Simulation summary

Compound & Symmetry & Case & Functional & Result \\
\hline
Ge₆S₃Se₂Te & Cm & -1.2% (001) biaxial strain & DFT (PBEsol) & length of lattice vector a 12.67 Å; length of lattice vector b 3.843 Å; length of lattice vector c 11.23 Å; mass density 5.342 g/cm³; average nearest-neighbor distance ⟨dNN⟩ 2.553 Å; minimum first-shell distance around S 2.427 Å \\
MoSc₂S & R-3m & - & DFT (r2SCAN) & net spin moment 0.38 μB per atom \\